{"compound": "non-crystalline Ta2O5", "system": "reaction Ta-O + HCl → Ta-Cl + H-O of one molecule with one Ta-O bond, at one 1.89 Å bond picked for a low transition state, with the attacked Ta bonded to 5 O, and the leaving O to 2 Ta at an angle of 160° to the bond", "method": "r2SCAN+rVV10", "remark": "a learned potential made the glass; rough, as the saddle's unstable mode wasn't resolved; the attacked bond doesn't fully break; a higher saddle may lie on the way", "ZPE correction to the barrier measured from the separated reactants (free gas and empty glass) [eV]": 0.01}
{"compound": "HfN(100) slab, initially bare, with F surface coverage of 2.5 atoms per square nanometre", "system": "removal of one surface atom as HfF(g), 0.81 nm² cell", "method": "r2SCAN+rVV10", "remark": "not checked against measurements; an upper bound", "removal energy at the easiest site found, with any ligands taken from the surface [eV]": 7.96}
{"compound": "TiN", "space_group": "Fm-3m", "system": "cleavage through a sheet of Zr on Ti sites in the (100) plane, 2.79 Zr per nm² or 1 per 4 primitive cells of the plane, neutral cell, cut between atomic planes 2.12 Å apart, with Ti and N outermost on both sides", "method": "DFT-r2SCAN", "cohesive stress at a rigid separation of 2.2 Å [GPa]": 2.35}
{"compound": "amorphous indium-gallium oxide (1:1 In:Ga)", "system": "O atom (bonded to 1 In and 2 Ga; 2.68 Å from the defect) at interstitial H (charge -1; as H on metal; nearest metals Ga at 1.7 Å, Ga at 2.0 Å, In at 3.1 Å, In at 3.1 Å and In at 3.3 Å)", "method": "DFT-r2SCAN", "remark": "such values missed their lab check; a learned potential made the glass; usually not the lowest form at this charge", "¹⁷O NMR quadrupolar coupling parameter C_Q [MHz]": 5.29, "EFG tensor asymmetry": 0.21}